DFT results

| Compound | Symmetry | System | Theory | Work function [eV] |
|---|---|---|---|---|
| orthorhombic nickel germanide | - | (210)-oriented surface, spin polarization neglected | r2SCAN meta-GGA | 4.97 |
| MAB phase AlMo2B2 | Cmmm | (010)-oriented surface | DFT-LDA | 4.33 |
| La2Bi | I4/mmm | (112) surface | r²SCAN+rVV10 | 3.11 |
| Os5TaTi3Ge | P2_1/m | (001)-oriented surface | r2SCAN meta-GGA | 4.07 |